formula & symmetry & method & volume [Å³ per atom] \\
\hline
Na₃Sr₂VO₆ & Fddd & PBE+U & 14.0 \\